Calculated properties

With SevenNet-0+D3(BJ) (machine-learned potential), we obtain for an orthorhombic PbCsBr₃(010) slab (4.5 Å film) a surface energy γ of 0.21 J/m2. With DFT-PBEsol, we obtain for a Ga₃PAs₂(101̄0) slab in No. 186 (6.8 Å film) a surface energy γ of 0.62 J/m2. Calculations on the (010) surface of La2GaAl2As in Imm2 (8.7 Å film) with DFT-r2SCAN (remark: doubtful: it includes the strain energy of another functional's geometry) yield a surface energy γ of 1.04 J/m2. With DFT-PBEsol, we obtain for an AlInSc₃N₅(110) slab in No. 107 (6.7 Å film) a surface energy γ of 1.09 J/m2. With PBE+D3, we obtain for a Bi₂O₂S(100) slab in No. 139 (5.7 Å film) a surface energy γ of 1.05 J/m2. With WC, we obtain for an AlCu(112̄0) slab in No. 166 (8.2 Å film) (remark: doubtful: it includes the strain energy of another functional's geometry) a surface energy γ of 1.33 J/m2. Calculations on an OsS₂(100) slab in No. 58 (13.5 Å film) with DFT-r2SCAN yield a surface energy γ of 2.22 J/m2. Calculations on a CdBe₃S₃Se(112̄0) slab in No. 160 (3.6 Å film) with PET-OMat-S (machine-learned potential) yield a surface energy γ of 0.13 J/m2. With r2SCAN+rVV10, we obtain for a MgSiN₂(112̄0) slab in No. 166 (8.5 Å film) (remark: doubtful: it includes the strain energy of another functional's geometry) a surface energy γ of 2.51 J/m2. With r2SCAN+D3(BJ), we obtain for an In₆SbAs₂P₃(101̄0) slab in No. 157 (19.5 Å film) a surface energy γ of 0.65 J/m2. With DFT-r2SCAN, we obtain for the (10-10) surface of Hf3As2S3 in P-62m (18.5 Å film) (remark: doubtful: it includes the strain energy of another functional's geometry) a surface energy γ of 1.49 J/m2. With DFT-PBE, we obtain for a ZrHf₂CN₂(010) slab in No. 44 (6.8 Å film) (remark: doubtful: it includes the strain energy of another functional's geometry) a surface energy γ of 1.53 J/m2.